- amorphous oxide of In and Zn in the atomic ratio 1:1, Zn atom (bonded to 5 O; to 4 O without the defect; 2.87 Å from the defect) at interstitial H (charge +1; as a hydroxyl; nearest metals Zn at 2.4 Å, In at 2.5 Å, Zn at 2.6 Å, In at 2.7 Å and Zn at 2.7 Å): LAK on r2SCAN geometries (remark: such values missed their lab check; a learned potential made the glass; includes a lasting rearrangement of the glass) ⁶⁷Zn quadrupole coupling constant (C_Q) -9.3 MHz
- gas-phase reaction BH2N(CH3)2 → BH2NCH3 + CH3: a collision-limit estimate on CCSD(T)//PBE0-D3(BJ) with Lindemann falloff (remark: not checked against measurements) log10 of the upper limit to the rate constant in s⁻¹ at 300 °C in 100 Pa of N$_2$ -14.2